At the r²SCAN+rVV10 level, a free-standing (-101) slab of monoclinic (P21/c) ZrO2 with 4 cation layers (clean surface) (remark: not checked against measurements; the film left that phase as it relaxed, and what it became depends on the search) shows a surface excess stress per side of the slab, parallel to the 5.23 Å cell axis (negative if compressive) of -2.42 N/m, an excess in-plane normal force per unit width per face perpendicular to the 5.23 Å cell edge (positive in tension) of 1.34 N/m and a magnitude of the excess stress σxy per face (x along the 5.23 Å cell edge) of 0.01 N/m.